Calculations on WCl5 adsorbed on SiOCH, modeled as methylated amorphous SiO2 with 2.8 Si-CH3 and 1.4 OH per nm² (1.45 nm² surface unit cell) with r2SCAN+rVV10 (remark: one patch of a glass that a learned potential made; the slab may have a lower form) yield a shortest distance from the molecule's W to the surface's O of 2.22 Å, a shortest distance from the molecule's Cl to the surface's H of 2.54 Å and a net Bader charge of the adsorbed molecule of -0.07 e.